Simulation summary

Q: What does r2SCAN+rVV10 with HSE06 band edges give for Fm-3m BaF2(111) on P21/m ZrSe3(001)?
A: The barrier height for holes going from BaF2 to ZrSe3 is -3.40 eV and the barrier height for electrons going from ZrSe3 to BaF2 is 4.49 eV.

Task: estimate the r2SCAN+rVV10 result for Hf(10-11)/PtGe(001).
Answer: work of separation 3.92 J m⁻², shortest nearest-neighbor distance across the interface 2.61 Å and contact potential difference Φ(Hf) − Φ(PtGe) -0.772 eV

Q: What does r2SCAN+rVV10 give for P-31m BaSb2O6(10-12) on I-4 ZnGa2S4(100)?
A: The work of separation is 0.747 J m⁻², the shortest nearest-neighbor distance across the interface is 1.90 Å and the potential step due to the interface dipole is -1.23 eV.

Task: estimate the r2SCAN+rVV10 with HSE06 band edges result for the ZnSe(110)/KHoS2(10-14) heterojunction (remark: 4f levels left out).
Answer: barrier height for holes going from ZnSe to KHoS2 0.470 eV and barrier height for electrons going from KHoS2 to ZnSe -0.368 eV

Q: What does r2SCAN+rVV10 give for TiTc(110)/cubic ZnS(110)?
A: The shortest nearest-neighbor distance across the interface is 2.39 Å and the potential step due to the interface dipole is 0.272 eV.

Task: estimate the r2SCAN+rVV10 result for CdF2(111)/SrN2O6(111), lattice match 2.
Answer: work of separation 0.315 J m⁻², shortest nearest-neighbor distance across the interface 2.41 Å and potential step due to the interface dipole 0.289 eV

Task: estimate the r2SCAN+rVV10 result for Ta4CN (P312, #149).
Answer: work of adhesion to Cu(111) (r2SCAN+rVV10) 4.60 J m⁻²

Task: estimate the r2SCAN+rVV10 result for KF(100)/La2O2S(01-11).
Answer: work of separation 0.331 J m⁻², shortest nearest-neighbor distance across the interface 2.56 Å and potential step due to the interface dipole -1.88 eV